Computed values

Ba2Pt2Au2BiAsSn2 (space group Pm) | r²SCAN | atomic volume: 24.9 Å³ per atom
HfTiGe2O8 (space group I-4, no. 82) | r²SCAN | computed smallest direct gap: 3.065 eV
Na2LiCa6N3S3 (space group C2/m, no. 12) | r²SCAN | formation energy per atom: -1.30 eV per atom
Ba2LaTaO6 (space group P21/c, no. 14), +2.4% biaxial strain in the (010) plane, other dimensions held | r²SCAN | average in-plane normal stress (+ tensile, − compressive): 6.495 GPa
SnS2O8 (space group C2/m, no. 12), at 3 GPa | evGW0@r²SCAN | computed band gap: 6.30 eV
Hf3Pt2FeAl3 (space group P-62m, no. 189) | GGA-PBEsol (remark: doubtful) | electronic DOS in a window of about ±0.2 eV centered on the Fermi energy: 0.491 states/eV per atom
double perovskite Cs2KAgF6 | SevenNet-0 (machine-learned potential) (remark: doubtful: the cell is unstable against strain in DFT) | aggregate compressional wave velocity V_P: 3.306 km/s | polycrystalline transverse sound velocity: 1.717 km/s | elastic Debye temperature θ_D: 207.6 K
Ca3YNP2 (space group Immm, no. 71), +1.5% uniaxial strain along [001] | mBJ | computed band gap: 1.26 eV
TiVO4 (space group Pmn21, no. 31) | HISS (remark: doubtful) | computed band gap: 3.77 eV
C7H3ClN2O2 (space group P-1, no. 2), +1.5% biaxial strain in the (001) plane | DD-RSH-CAM | computed smallest direct gap: 5.872 eV
CaInVF6 (space group P312) | GGA-PBEsol | formation energy per atom: -2.89 eV per atom
Ni2B3 (space group P63/mmc, no. 194) | r²SCAN | electronic DOS in a window of about ±0.2 eV centered on the Fermi energy: 0.385 states/eV per atom | Hill-averaged shear modulus G_H: 99.82 GPa | Hill Young's modulus E_H: 263.3 GPa | elastic stiffness c11: 308.3 GPa | elastic stiffness c12: 191.9 GPa | elastic stiffness c13: 190.5 GPa
HfZrMo4O16 (space group C2), -0.5% biaxial strain in the (001) plane | PET-OMAD-S (machine-learned potential) | atomic volume: 12.7 Å³ per atom
NiB4 (space group R-3m, no. 166), +0.8% biaxial strain in the (0001) plane | HSE | atomic volume: 7.3 Å³ per atom
VCrCo6 (space group P-6m2, no. 187) | GGA-PBEsol | lowest zone-center optical phonon frequency (negative if imaginary): 163.2 cm-1
BaSrZrTiO6 (space group P4mm, no. 99) | r²SCAN | computed smallest direct gap: 2.603 eV
Ta2OsIr2NiZn2 (space group P-4m2) | SCAN+rVV10 | formation energy per atom: -0.44 eV per atom
MgCd2ZnTe4 (space group P-42m, no. 111) | AM05 | Hill-averaged shear modulus G_H: 14.79 GPa | Hill Young's modulus E_H: 39.90 GPa | elastic stiffness c11: 57.19 GPa | elastic stiffness c12: 36.74 GPa | elastic stiffness c13: 37.69 GPa
Mg2Cd6S7Se (space group P3m1, no. 156) | SevenNet-0 (machine-learned potential) | Hill-averaged shear modulus G_H: 14.46 GPa | Hill Young's modulus E_H: 39.60 GPa | elastic stiffness c11: 69.68 GPa | elastic stiffness c12: 42.97 GPa | elastic stiffness c13: 36.74 GPa | elastic stiffness c33: 81.57 GPa
HfNbPtS6 (space group P3m1, no. 156), -3% biaxial strain in the (0001) plane | rev-vdW-DF2 | atomic volume: 19.2 Å³ per atom
V2MoTe6 (space group P-1, no. 2) | PET-OMat-S (machine-learned potential) (remark: doubtful: it includes the strain energy of another functional's geometry) | formation energy per atom: -0.26 eV per atom
WNb2Pt (space group Amm2, no. 38) | r²SCAN | atomic volume: 16.7 Å³ per atom
Cu2Sn2Te3 (space group P21/c, no. 14), at 4 GPa | GGA-PBEsol | lattice parameter along the a axis: 6.403 angstrom | unit cell dimension b: 8.719 angstrom | lattice constant c: 6.755 angstrom | theoretical density: 7.917 g/cc | mean NN distance: 2.665 angstrom | minimum first-shell distance around Cu: 2.603 angstrom
Cd3Zn5Se4Te4 (space group R3m, no. 160) | HSE | computed band gap: 0.93 eV
NpSn3 (space group P4/mmm, no. 123), +1% biaxial strain in the (100) plane | GGA-PBEsol | net magnetization: 0.00 Bohr magnetons per atom
MgCd2Zn4Te7 (space group R3m, no. 160), -0.75% biaxial strain in the (0001) plane | r²SCAN | strain perpendicular to the (0001) plane: 0.481 %
KSbF6 (space group R-3) | HSE | computed band gap: 7.63 eV
Ca2Rh (space group Pnma, no. 62) | GGA-PBEsol | atomic volume: 24.2 Å³ per atom
La2N3 (space group P-3m1, no. 164) | LDA (remark: without LO-TO splitting) | highest optical phonon frequency at Γ: 386 cm-1
Lu2S3 (space group Pnma), -2% uniaxial strain along [001] | r²SCAN | longest S bond length in the first coordination shell: 2.803 angstrom | average Poisson strain: 0.561 %
Fe3Co2Pt6Ni (space group Amm2) | r²SCAN (remark: doubtful: it includes the strain energy of another functional's geometry) | formation energy per atom: -0.25 eV per atom
C8H6Te2 (space group P21/c, no. 14), at 1.5 GPa | rVV10 (remark: doubtful) | CBM effective mass: 1.58 m_e